DFT results

OH-terminated α-cristobalite SiO₂(101) with 4.9 single Si-OH groups per nm², band of the Hf-O stretch of O bonded to C and Hf (the lower in wavenumber of 2 such; one mode per cell) at the reacting site after the step O-H* + Hf(OEt)4 → O-Hf(OEt)3* + EtOH, simulation cell of 1.6 nm² / rev-vdW-DF2 (remark: such values missed their lab check in r2SCAN+rVV10; the product may have lower forms) / wave number (harmonic): 501 1/cm